Crystal & Space group & Case & Functional & Result \\
\hline
LaBaSbSe(21-34) surface & R3m & - & r²SCAN & surface energy 0.62 J/m² \\
Be2SeS & P-4m2 & temperature: 300, grain: 100 & r²SCAN & lattice thermal conductivity along c at 300 K by the Boltzmann equation in r2SCAN 62.09 W/(m K) \\